PET-OMat-S (machine-learned potential) predicts that Cs2Na2HfSe4 (C222) has a formation energy per atom of -1.28 eV/atom.
MS2 gives Sc2ZrO (P6_3/mmc) (remark: doubtful: it includes the strain energy of another functional's geometry) a formation energy per atom of -1.56 eV/atom.
WC gives WMoRu5Ag (Amm2) (remark: doubtful: it includes the strain energy of another functional's geometry) a formation energy per atom of 0.12 eV/atom.
MACE-MPA-0 (machine-learned potential) predicts that CdAuSb (P6_3mc) has a formation energy per atom of -0.07 eV/atom.
MACE-MPA-0 (machine-learned potential) predicts that KSiN5O2 (P21/c) has a formation energy per atom of -0.38 eV/atom.
r2SCAN meta-GGA gives ZnSc2SnO6 (R3) a formation energy per atom of -2.79 eV/atom.
r2SCAN meta-GGA predicts that Ga5AlP2As4 (Pmm2) has a formation energy per atom of -0.50 eV/atom.
HSE06 hybrid DFT predicts that Hf2Ag2ZnF14 (C2/m) has a formation energy per atom of -2.85 eV/atom.